1. Zn<sub>5</sub>N<sub>3</sub> in P-3m1: r2SCAN meta-GGA magnetization M 0.00 Bohr magnetons per atom
2. CuSnOF<sub>7</sub> in P-1: r²SCAN+rVV10 (remark: the magnetic order is undecided) maximum atomic magnetic moment μ<sub>max</sub> 1.13 μB, μ<sub>0M</sub> 0.15 T, absolute DOS spin polarization at E<sub>F</sub> 45 %, min(E<sub>non</sub>-FM) − E<sub>FM</sub> -43 meV per magnetic atom
3. silicon dicarbodiimide in Pn-3m: r²SCAN+rVV10 ρ 1.23 g/cm3, energy above the convex hull of competing phases 260 meV atom⁻¹, cohesive energy of the solid 5.83 eV atom⁻¹
4. MoMn<sub>2</sub>C(110) surface in Pnma: r2SCAN meta-GGA γ<sub>surf</sub> 2.31 J m-2
5. BiMoO<sub>3</sub> in P1: r²SCAN+rVV10 ΔE<sub>f</sub> -1.72 eV atom⁻¹
6. KSrTiRuO<sub>6</sub>(011) surface in Pmmm: r2SCAN meta-GGA γ<sub>surf</sub> 1.54 J m-2
7. KIrSi in P4/nmm: r²SCAN+rVV10 magnetization M 0.00 Bohr magnetons per atom
8. Cu<sub>2</sub>RhO<sub>2</sub>F in P6<sub>3</sub>/mmc: r2SCAN meta-GGA magnetization M 0.01 Bohr magnetons per atom
9. AlB2-type hafnium diboride: r2SCAN meta-GGA ρ 11.21 g/cm3, cohesive energy of the solid 7.32 eV atom⁻¹, D(E<sub>F</sub>) 0.088 per eV per atom; vs experimental value: density 11.2 g/cm³ (ceramic, bulk density), cohesive energy 494 kcal/mol, or 7.14 eV per atom (derived from the formation enthalpy)
10. SrTiO2 in P4/nmm: r²SCAN+U ΔE<sub>f</sub> -2.86 eV atom⁻¹
11. cesium germanium triiodide(011) surface in P2<sub>1</sub>2<sub>1</sub>2<sub>1</sub>: r2SCAN meta-GGA γ<sub>surf</sub> 0.08 J m-2
12. Sc<sub>2</sub>Sn in P6<sub>3</sub>/mmc: r2SCAN meta-GGA ρ 5.09 g/cm3, energy above the convex hull of competing phases 32 meV atom⁻¹, cohesive energy of the solid 4.41 eV atom⁻¹, D(E<sub>F</sub>) 0.46 per eV per atom
13. TiTaB4 in P6/mmm, (10-12) surface: r2SCAN meta-GGA vacuum work function 4.46 eV
14. CaNiAu<sub>5</sub>As<sub>3</sub> in Pm: r2SCAN meta-GGA ρ 11.68 g/cm3, energy above the convex hull of competing phases 59 meV atom⁻¹, cohesive energy of the solid 3.57 eV atom⁻¹, D(E<sub>F</sub>) 0.30 per eV per atom
15. Bi<sub>3</sub>InTe<sub>6</sub> in C2/m: r²SCAN+rVV10 ΔE<sub>f</sub> -0.28 eV atom⁻¹
16. Ti4Mn5Al in P4/m: r²SCAN+Gutzwiller Gutzwiller mass enhancement m*/m 1.18, r.m.s. on-site magnetic moment per Cartesian component at the largest-moment site (Gutzwiller method) 1.82 μB
17. SrCu2F6 in C2/c: r2SCAN meta-GGA ΔE<sub>f</sub> -2.61 eV atom⁻¹
18. Sb<sub>2</sub>B<sub>3</sub>N<sub>3</sub>Te<sub>2</sub>Br<sub>2</sub> in P321: HSE06 hybrid DFT calculated E<sub>g</sub>^dir 1.15 eV, calculated band gap including spin-orbit coupling 0.90 eV
19. CaIrO4 in C2/c: r2SCAN meta-GGA volume 11.8 A^3/atom
20. Cr<sub>3</sub>TeSe<sub>2</sub> in Cmcm: PBEsol+DMFT at 600 K with a fixed double counting spectral weight on magnetic ions normalised to the total at the poorer edge of the DMFT energy gap, assigned 0 if there is no gap or a broad band sets it 0.00 %, mean persistent Cr moment (DMFT) 4.01 μB
21. alpha-NaFeO2 in R-3m: r²SCAN+U+rVV10 calculated band gap 1.92 eV
22. Fe2Rh in P-3m1, double counting: fixed, bands: r2scan, kelvin: 600: r²SCAN+DMFT at 600 K with a fixed double counting, paramagnetic band gap of the paramagnetic state from DMFT 0.0 eV, largest long-time local moment (z component, paramagnetic DMFT) 2.57 μB, largest DMFT instantaneous on-site magnetic moment (z component) 2.80 μB
23. GaNbSbO5 in C2/c: r²SCAN+rVV10 volume 12.5 A^3/atom
24. LiCu<sub>3</sub>Ti<sub>2</sub>O<sub>6</sub> in C2/m: HSE06 hybrid DFT calculated band gap 2.48 eV
25. SrNi<sub>4</sub>O<sub>8</sub> in R-3m: r²SCAN+U maximum atomic magnetic moment μ<sub>max</sub> 1.68 μB, μ<sub>0M</sub> 0.00 T, min(E<sub>non</sub>-FM) − E<sub>FM</sub> -3 meV per magnetic atom
26. Ru<sub>2</sub>CuSn in P6<sub>3</sub>/mmc: r2SCAN meta-GGA ρ 9.98 g/cm3, energy above the convex hull of competing phases 307 meV atom⁻¹, cohesive energy of the solid 4.69 eV atom⁻¹, D(E<sub>F</sub>) 0.76 per eV per atom
27. Zn<sub>3</sub>TeSe<sub>2</sub>(100) surface in Imm2: r²SCAN+rVV10 γ<sub>surf</sub> 0.49 J m-2
28. Na<sub>2</sub>Sr<sub>2</sub>Ti<sub>9</sub>V<sub>2</sub>TcO<sub>28</sub> in R-3: r²SCAN+U ρ 4.45 g/cm3, energy above the convex hull of competing phases 92 meV atom⁻¹
29. BaWC<sub>2</sub> in Pnma: r²SCAN+rVV10 ρ 8.94 g/cm3, energy above the convex hull of competing phases 303 meV atom⁻¹, cohesive energy of the solid 6.37 eV atom⁻¹, D(E<sub>F</sub>) 0.18 per eV per atom
30. Cr<sub>5</sub>C<sub>2</sub>Se in Cmmm: r2SCAN meta-GGA maximum atomic magnetic moment μ<sub>max</sub> 3.01 μB, μ<sub>0M</sub> 0.00 T, absolute DOS spin polarization at E<sub>F</sub> 0.00 %, min(E<sub>non</sub>-FM) − E<sub>FM</sub> -244 meV per magnetic atom
31. CaFeN<sub>2</sub> in Fdd2: r2SCAN meta-GGA maximum atomic magnetic moment μ<sub>max</sub> 2.41 μB, μ<sub>0M</sub> 0.00 T, absolute DOS spin polarization at E<sub>F</sub> 0.00 %, min(E<sub>non</sub>-FM) − E<sub>FM</sub> -391 meV per magnetic atom
32. Ta2MnB4 in Immm, double counting: fixed, bands: r2scan, kelvin: 600: r²SCAN+DMFT at 600 K with a fixed double counting, paramagnetic band gap of the paramagnetic state from DMFT 0.0 eV, equal-time local moment from DMFT 2.53 μB